crystal & system & method & remark & ground-state partial charge on Hf from Bader analysis [e] & Bader charge of Hf with the core hole (hole charge included) [e] \\
\hline
fluorinated monoclinic HfO2(001) surface with 7.6 bridging F atoms per nm² & surface Hf atom (bonded to 3 O and 2 F, and to F of the adsorbate; 1.2 Å below the adsorbate-free surface's top heavy atom) beside reacted NF3 (split into NO (with O from the slab, with no bond to the surface) and 3 × F (on Hf)), areal coverage of 0.95 per square nanometer & r²SCAN on r²SCAN+rVV10 geometries & one of several forms of this termination; the surface is metastable, as it has a lower form; other products may be lower & 2.71 & 2.89 \\